Simulation summary

| Compound | Case | Method | Remark | Total segregation energy divided by the number of antisite atoms (from substitutional sites in bulk RhAl, negative if bound) [eV] |
|---|---|---|---|---|
| RhAl (CsCl prototype) with Rh-for-Al substitution at the asymmetric (3 -4 0)/(2 -11 10) CSL boundary (Σ75, 52.2°) | lowest arrangement found, 1.5 antisite atoms per nm² | PBEsol | not checked against measurements | -1.55 |